r²SCAN+U gives LuCrO4 (space group I4_1/amd, #141) a magnetic moment of 0.17 μB/atom. r²SCAN+rVV10 predicts that Cu2HgSiTe2S2 (space group C2) has a magnetic moment of 0.00 μB/atom. r²SCANh predicts that TiGe2O6 (space group P42/mnm) has a magnetic moment of 0.00 μB/atom. r²SCAN predicts that ScPtGe (space group Pnma, #62) has a magnetic moment of 0.00 μB/atom. r²SCAN+rVV10 predicts that Er6YS8 (space group Fm-3m, #225) (remark: 4f moments left out) has a magnetic moment of 0.00 μB/atom. r²SCAN predicts that La3ZnO6 (space group Cmc2_1, #36) has a magnetic moment of 0.10 μB/atom. HSE gives alpha-Li3BN2 a magnetic moment of 0.00 μB/atom. r²SCAN+D4 gives Li2V4O11 (space group C2/m, #12) a magnetic moment of 0.00 μB/atom. r²SCAN+rVV10 gives Sr3(BO3)As (space group P6_3/mmc, #194) a magnetic moment of 0.00 μB/atom. HSE06+D3 gives BiSnO2Br (space group I4mm, #107) a magnetic moment of 0.00 μB/atom. r²SCAN+U gives Li4Ni3Ti5O16 (space group P2/m, #10) a magnetic moment of 0.00 μB/atom. r²SCAN+U predicts that MgV5O10 (space group P1, #1) has a magnetic moment of 0.44 μB/atom.